Simulation summary

Crystal & Case & Functional & Remark & F 2p contribution to the orbital occupied by the extra electron in the fragmented anion [%] & C 2p contribution to the orbital occupied by the extra electron in the fragmented anion [%] & RMS radius of the excess-electron orbital in the fragmented anion [Å] \\
\hline
gaseous CHF2CF2CH2F & name: 1,1,2,2,3-pentafluoropropane & ωB97M-V//ωB97X-D3(BJ) & the ion is at best metastable & 76 & 20 & 1.6 \\